Computed values

| Compound | Symmetry | Method | Mean interatomic distance between lead and its 4 nearest neighbouring atoms [Å] |
|---|---|---|---|
| Ag4Cd2SnPbTe8 | Amm2 | r2SCAN | 2.903 |
| CaTiPbO5 | P-1 | PBEsol | 2.110 |
| Cd2SnPbAs2Sb2 | P1 | r2SCAN | 2.825 |